Simulation summary

compound & system & method & remark & Fermi level, counted upwards from the conduction band minimum, at which the ion takes two electrons and parts into a neutral O vacancy and a distant ion (charge +1) [eV] \\
\hline
one F atom replacing one O atom in amorphous In-Zn oxide (In:Zn atomic ratio 2:1) & replacing O at a site with unrelaxed neighbours Zn at 1.87 Å, In at 2.04 Å, Zn at 2.05 Å & HISS & a learned potential made the glass; not checked against measurements; one site in one model; a lower form exists & 0.41 \\